We ran DFT-PBEsol on substitutional Cl in molybdenum (Im3̄m, cubic) (remark: not checked against measurements) and found that its formation energy relative to that of Cl's most stable site is 0.00 eV.
We ran DFT (r2SCAN) on P substituting for Al at the Σ5 (310)[001] symmetric tilt grain boundary in CsCl-type RuAl (substituting on the most open Al site, one solute atom per 0.84 nm²) (remark: not checked against measurements) and found that its segregation energy from a substitutional site in bulk RuAl (negative if bound) is 0.29 eV.
When Li at an interstitial site in germanium (global-minimum configuration found for each charge state) is calculated with DFT (r2SCAN), the isotropic principal value of the elastic dipole (positive if it expands the crystal) (charge +1, Fermi level at the valence band top) is 4.1 eV.
We ran DFT (LDA) on Zn-Si co-doped wurtzite GaN with 16.7% Zn and 16.7% Si on the cation sites ((0001)-oriented film at -2% biaxial strain, single Ga₃₂Zn₈Si₈N₄₈ special quasirandom structure) (remark: not checked against measurements) and found that its static permittivity perpendicular to c (at fixed strain) is 9.61 and its static permittivity along c (at fixed strain) is 10.87.
We ran RPBE ΔSCF on r2SCAN+rVV10 geometries on a C atom (bonded to H, 2 C and Pt; one of 3 alike) of intact adsorbed Pt(MeCp)Me3 on (111) surface of iridium with 25% of its fcc hollows occupied by oxygen in a 2×2 superstructure (coverage 0.98 × 10¹⁴ cm⁻²) (remark: not checked against measurements) and found that its core-level C 1s binding-energy shift (relative to C bonded to H, 2 C and Pt in gaseous Pt(MeCp)Me3, 1.42, 1.43 and 2.33 Å from its heavy neighbours, after adding the adsorbate-free surface's work function) is 0.01 eV.
When a Li-on-Zn substitution in IGZO (P2/m, monoclinic) (Ga and Zn ordered in rows, charge +1, spin 1, about C1 symmetry, nucleus: Zn with 4 O at 1.94 to 1.98 Å, 2.54 Å from the atom with the most spin) is calculated with hybrid DFT (HSE06), the quadrupole coupling eQVzz/h of ⁶⁷Zn is -7.03 MHz, the field-gradient asymmetry η is 0.35, the net spin on the atom (in its Voronoi cell) is 0.007 electrons, the net s spin on the atom (in its PAW sphere) is -0.004 electrons, the net p spin on the atom (in its PAW sphere) is -0.005 electrons and the net d spin on the atom (in its PAW sphere) is 0.018 electrons.
We ran rev-vdW-DF2 on an ordered monolayer of the thiol C12H26S (R-SH → RS* + H*, R = dodecyl, H* on a surface anion) on bare rutile TiO2(110) (3.49 molecules per nm², 2 per cell) (remark: this kind of calculation missed its lab check; sensitive to the slab's thickness; protons moved, so the layer isn't quite the equation's product) and found that its monolayer thickness (from the uncoated surface's top atom to the molecules', not counting H) is 10.3 Å.
We ran PBEsol ΔSCF on HSE06 geometries on an O atom (bonded to 2 Si at 1.70 to 1.78 Å and 1 Al at 1.98 Å; 0.7 Å into the amorphous Si3N4 from the interface) in a stack of bilayer of a-Al₂O₃ on top of a-Si₃N₄ (remark: atoms' shifts narrowly missed their lab check; one small model of the interface; the band offset between the layers probably has the wrong sign) and found that its core-level O 1s binding-energy shift (relative to the mean line inside the amorphous Al2O3) is 1.46 eV, its initial-state part of the O 1s shift (relative to the mean line inside the amorphous Al2O3) is 1.76 eV and its final-state (screening) part of the O 1s shift (relative to the mean line inside the amorphous Al2O3) is -0.30 eV.